Calculated properties

Al1 Mg2 Pd3 (#65) was studied in DFT-r2SCAN, where its single-crystal elastic constant C44 equals 71.7 GPa, its single-crystal elastic constant C55 equals 71.7 GPa and its single-crystal elastic constant C66 equals 16.2 GPa.
C5H11F3N2 (P-1) was studied in r2SCAN+rVV10, where its single-crystal elastic constant C44 equals 8.9 GPa, its single-crystal elastic constant C55 equals 7.7 GPa, its single-crystal elastic constant C66 equals 4.6 GPa, its single-crystal elastic constant C14 equals -0.8 GPa, its single-crystal elastic constant C15 equals 1.8 GPa and its single-crystal elastic constant C16 equals -0.7 GPa.
Within r2SCAN+rVV10, S1 Se2 Zr1 (#11) is found to have a single-crystal elastic constant C46 of 1.6 GPa.
Within DFT-r2SCAN, TaMoB (Cmcm) is found to have a single-crystal elastic constant C11 of 508 GPa, a single-crystal elastic constant C12 of 165 GPa, a single-crystal elastic constant C13 of 168 GPa, a single-crystal elastic constant C22 of 549 GPa, a single-crystal elastic constant C23 of 160 GPa and a single-crystal elastic constant C33 of 536 GPa.
Within DFT-r2SCAN, Mn4 Ru1 W1 (#216) is found to have a single-crystal elastic constant C11 of 332 GPa, a single-crystal elastic constant C12 of 107 GPa and a single-crystal elastic constant C44 of 118 GPa.
Ge1 S3 Sn1 (#14) was studied in r2SCAN+rVV10, where its single-crystal elastic constant C44 equals 22.8 GPa, its single-crystal elastic constant C55 equals 21.3 GPa, its single-crystal elastic constant C66 equals 16.0 GPa, its single-crystal elastic constant C15 equals -3.3 GPa, its single-crystal elastic constant C25 equals 1.0 GPa and its single-crystal elastic constant C35 equals -7.4 GPa.
Within DFT-r2SCAN, platinum(IV) pyrophosphate (#2) is found to have a single-crystal elastic constant C45 of -39.9 GPa, a single-crystal elastic constant C46 of -11.1 GPa and a single-crystal elastic constant C56 of 9.2 GPa.
Within DFT-r2SCAN, La3Mg4 (I4/mmm) is found to have a single-crystal elastic constant C11 of 47.7 GPa, a single-crystal elastic constant C12 of 17.8 GPa, a single-crystal elastic constant C13 of 26.0 GPa, a single-crystal elastic constant C33 of 49.6 GPa, a single-crystal elastic constant C44 of 29.6 GPa and a single-crystal elastic constant C66 of 27.3 GPa.
Sr2CaYTe4 (P2/m) was studied in r2SCAN+rVV10, where its single-crystal elastic constant C11 equals 79.2 GPa, its single-crystal elastic constant C12 equals 22.5 GPa, its single-crystal elastic constant C13 equals 32.3 GPa, its single-crystal elastic constant C22 equals 79.3 GPa, its single-crystal elastic constant C23 equals 33.4 GPa and its single-crystal elastic constant C33 equals 70.4 GPa.
TaRh (P4/mmm) was studied in DFT-r2SCAN, where its single-crystal elastic constant C11 equals 410 GPa, its single-crystal elastic constant C12 equals 157 GPa, its single-crystal elastic constant C13 equals 190 GPa, its single-crystal elastic constant C33 equals 423 GPa, its single-crystal elastic constant C44 equals 115 GPa and its single-crystal elastic constant C66 equals 33.0 GPa.
Within DFT-r2SCAN, delafossite CuNbN2 is found to have a single-crystal elastic constant C11 of 368 GPa, a single-crystal elastic constant C12 of 94.6 GPa, a single-crystal elastic constant C13 of 125 GPa, a single-crystal elastic constant C33 of 502 GPa, a single-crystal elastic constant C44 of 14.6 GPa and a single-crystal elastic constant C14 of -0.1 GPa.
Within DFT-r2SCAN, B1 Ca2 P2 Ru2 (#12) is found to have a single-crystal elastic constant C46 of -5.0 GPa.
Within DFT-r2SCAN, S8 V4 W1 (#194) is found to have a single-crystal elastic constant C11 of 176 GPa, a single-crystal elastic constant C12 of 31.5 GPa, a single-crystal elastic constant C13 of 42.6 GPa, a single-crystal elastic constant C33 of 181 GPa and a single-crystal elastic constant C44 of 65.6 GPa.
Within DFT-r2SCAN, Ca2PdZn2 (Immm) is found to have a single-crystal elastic constant C11 of 104 GPa, a single-crystal elastic constant C12 of 68.5 GPa, a single-crystal elastic constant C13 of 25.5 GPa, a single-crystal elastic constant C22 of 81.7 GPa, a single-crystal elastic constant C23 of 21.2 GPa and a single-crystal elastic constant C33 of 78.3 GPa.
Bi25 O38 (#1) was studied in DFT-r2SCAN, where its single-crystal elastic constant C45 equals -5.8 GPa, its single-crystal elastic constant C46 equals -1.5 GPa and its single-crystal elastic constant C56 equals 0.1 GPa.
As1 Ge1 P1 (#5) was studied in r2SCAN+rVV10, where its single-crystal elastic constant C11 equals 28.8 GPa, its single-crystal elastic constant C12 equals 9.1 GPa, its single-crystal elastic constant C13 equals 14.1 GPa, its single-crystal elastic constant C22 equals 85.3 GPa, its single-crystal elastic constant C23 equals 21.3 GPa and its single-crystal elastic constant C33 equals 73.8 GPa.